{"compound": "HfTi2Te6", "space_group": "P-31m", "system": "+2.4% biaxial strain in the (0001) plane", "method": "rev-vdW-DF2", "energy relative to the unstrained cell [meV/atom]": 8.031, "mean in-plane stress, positive in tension [GPa]": 2.037}
{"compound": "D024 TiPt3", "space_group": "P63/mmc, #194", "system": "[0001]–[11-20] shear strain: +2.25%", "method": "MEAM (force field)", "energy relative to the unstrained cell [meV/atom]": 1.754, "shear stress [GPa]": 1.625}
{"compound": "Mg2AlBiO6", "space_group": "R3, #146", "system": "-0.8% isotropic strain within the (0001) plane", "method": "MACE-MPA-0 (machine-learned potential)", "energy relative to the unstrained cell [meV/atom]": 1.489, "mean in-plane stress, positive in tension [GPa]": -2.712}
{"compound": "Co3Ni3GeSi5", "space_group": "Pmm2, #25", "system": "-1.5% isotropic strain within the (001) plane", "method": "PET-OMat-S (machine-learned potential)", "energy relative to the unstrained cell [meV/atom]": 5.029, "mean in-plane stress, positive in tension [GPa]": -4.656}
{"compound": "Ga4Al2PSb5", "space_group": "P3m1", "system": "+2.25% uniaxial strain along [1-100]", "method": "vdW-DF2", "energy relative to the unstrained cell [meV/atom]": 3.124, "uniaxial stress, positive in tension [GPa]": 1.452}
{"compound": "Y4AuZn", "space_group": "P4/mmm", "system": "-1.2% biaxial strain in the (001) plane", "method": "MACE-MPA-0 (machine-learned potential)", "energy relative to the unstrained cell [meV/atom]": 1.830, "mean in-plane stress, positive in tension [GPa]": -0.902}
{"compound": "Li2RaGeSe4", "space_group": "I-42m, #121", "system": "-1.6% uniaxial strain parallel to [100]", "method": "PET-MAD-S 1.6 (machine-learned potential)", "energy relative to the unstrained cell [meV/atom]": 0.736, "uniaxial stress, positive in tension [GPa]": -0.559}
{"compound": "ReSTe", "space_group": "F-43m, #216", "system": "uniaxial strain ∥ [110]: +3%, transverse dimensions constant", "method": "DFT-r2SCAN", "energy relative to the unstrained cell [meV/atom]": 8.361, "uniaxial stress, positive in tension [GPa]": 3.921}
{"compound": "HfCoGe", "space_group": "Pnma", "system": "-1.2% biaxial strain in the (001) plane", "method": "DFT-PBEsol", "energy relative to the unstrained cell [meV/atom]": 3.706, "mean in-plane stress, positive in tension [GPa]": -3.242}
{"compound": "C3Si", "space_group": "Pmma", "system": "+4.5% biaxial strain in the (001) plane", "method": "r2SCAN-L", "energy relative to the unstrained cell [meV/atom]": 55.50, "mean in-plane stress, positive in tension [GPa]": 23.03}
{"compound": "CaC4O4", "space_group": "I41/amd, #141", "system": "+1.6% uniaxial strain parallel to [100]", "method": "DFT-r2SCAN", "energy relative to the unstrained cell [meV/atom]": 0.977, "uniaxial stress, positive in tension [GPa]": 1.667}
{"compound": "K6ZnCdH10", "space_group": "I-42m, #121", "system": "-2% isotropic strain within the (001) plane", "method": "PET-OMat-S (machine-learned potential)", "energy relative to the unstrained cell [meV/atom]": 1.327, "mean in-plane stress, positive in tension [GPa]": -0.593}
{"compound": "Nb2Co", "space_group": "P-3m1, #164", "system": "-3% isotropic strain within the (0001) plane", "method": "WC", "energy relative to the unstrained cell [meV/atom]": 24.24, "mean in-plane stress, positive in tension [GPa]": -8.692}
{"compound": "RuO4", "space_group": "C2/c, #15", "system": "+2% isotropic strain within the (001) plane", "method": "rev-vdW-DF2", "energy relative to the unstrained cell [meV/atom]": 0.210, "mean in-plane stress, positive in tension [GPa]": 0.440}
{"compound": "SrMgZnF6", "space_group": "P312, #149", "system": "-1% isotropic strain within the (0001) plane", "method": "PET-MAD-S 1.6+D3(BJ) (machine-learned potential)", "energy relative to the unstrained cell [meV/atom]": 0.996, "mean in-plane stress, positive in tension [GPa]": -1.182}
{"compound": "CoNiP", "space_group": "P4/nmm, #129", "system": "+1.5% isotropic strain within the (100) plane", "method": "DFT-r2SCAN", "energy relative to the unstrained cell [meV/atom]": 5.167, "mean in-plane stress, positive in tension [GPa]": 5.266}
{"compound": "TiV2NiSi2", "space_group": "R-3m, #166", "system": "-3% isotropic strain within the (0001) plane", "method": "PET-OMat-S (machine-learned potential)", "energy relative to the unstrained cell [meV/atom]": 13.07, "mean in-plane stress, positive in tension [GPa]": -4.709}
{"compound": "γ-MoC", "space_group": "P-6m2, #187", "system": "+0.75% isotropic strain within the (0001) plane", "method": "PET-OMAD-S (machine-learned potential)", "energy relative to the unstrained cell [meV/atom]": 2.251, "mean in-plane stress, positive in tension [GPa]": 4.681}
{"compound": "GaAl6NAs6", "space_group": "Cm, #8", "system": "+1.2% uniaxial strain parallel to [100]", "method": "MACE-MPA-0 (machine-learned potential)", "energy relative to the unstrained cell [meV/atom]": 0.514, "uniaxial stress, positive in tension [GPa]": 0.655}
{"compound": "TiNbSn2As2", "space_group": "P4mm, #99", "system": "+3% isotropic strain within the (001) plane", "method": "PET-MAD-S 1.6 (machine-learned potential)", "energy relative to the unstrained cell [meV/atom]": 28.57, "mean in-plane stress, positive in tension [GPa]": 6.959}
{"compound": "Y4Hf2As5P", "space_group": "Cm, #8", "system": "-1.2% uniaxial strain parallel to [010]", "method": "MACE-MPA-0 (machine-learned potential)", "energy relative to the unstrained cell [meV/atom]": 1.324, "uniaxial stress, positive in tension [GPa]": -1.578}
{"compound": "AgZnBi", "space_group": "C2/m, #12", "system": "+2.4% biaxial strain in (010), no Poisson relaxation", "method": "PET-OMat-S (machine-learned potential)", "energy relative to the unstrained cell [meV/atom]": 8.040, "mean in-plane stress, positive in tension [GPa]": 2.062}
{"compound": "wurtzite InP", "space_group": "P63mc, #186", "system": "-1.6% isotropic strain within the (10-10) plane", "method": "Vashishta (force field)", "energy relative to the unstrained cell [meV/atom]": 4.648, "mean in-plane stress, positive in tension [GPa]": -1.727}
{"compound": "VNi6Si", "space_group": "P4/mmm, #123", "system": "-0.8% uniaxial strain parallel to [100]", "method": "MACE-MPA-0 (machine-learned potential)", "energy relative to the unstrained cell [meV/atom]": 0.484, "uniaxial stress, positive in tension [GPa]": -1.761}
{"compound": "In4AlP4As", "space_group": "R3m, #160", "system": "-2% isotropic strain within the (11-20) plane", "method": "GFN1-xTB (tight binding)", "energy relative to the unstrained cell [meV/atom]": 6.774, "mean in-plane stress, positive in tension [GPa]": -2.102}
{"compound": "PbTi3O7", "space_group": "P21/m, #11", "system": "-1% uniaxial strain parallel to [100]", "method": "PET-MAD-S 1.6 (machine-learned potential)", "energy relative to the unstrained cell [meV/atom]": 0.645, "uniaxial stress, positive in tension [GPa]": -1.707}
{"compound": "delta-WN", "system": "[0001]–[1-100] shear strain: +6.75%", "method": "CHGNet 0.3.0 (machine-learned potential)", "energy relative to the unstrained cell [meV/atom]": 8.842, "shear stress [GPa]": 3.070}
{"compound": "Hg4SrAs2", "space_group": "R-3m, #166", "system": "-1.6% uniaxial strain parallel to [11-20]", "method": "DFT-PBEsol", "remark": "doubtful", "energy relative to the unstrained cell [meV/atom]": 0.560}
{"compound": "NiPd7B4", "space_group": "Cm", "system": "-2.4% uniaxial strain along [001], other dimensions held", "method": "PET-MAD-S 1.6 (machine-learned potential)", "energy relative to the unstrained cell [meV/atom]": 6.814, "uniaxial stress, positive in tension [GPa]": -7.685}
{"compound": "K4Cd4As2BiSb", "space_group": "I4mm, #107", "system": "-3.6% isotropic strain within the (110) plane", "method": "AM05", "energy relative to the unstrained cell [meV/atom]": 14.95, "mean in-plane stress, positive in tension [GPa]": -2.389}
{"compound": "Y6ScInN8", "space_group": "P2/m, #10", "system": "-1.5% isotropic strain within the (100) plane", "method": "PET-MAD-S 1.6 (machine-learned potential)", "energy relative to the unstrained cell [meV/atom]": 6.682, "mean in-plane stress, positive in tension [GPa]": -5.273}
{"compound": "Nb12InAl3", "space_group": "Pmmm, #47", "system": "uniaxial strain ∥ [010]: +1.5%, transverse dimensions constant", "method": "DFT-PBEsol", "energy relative to the unstrained cell [meV/atom]": 2.315, "uniaxial stress, positive in tension [GPa]": 3.811}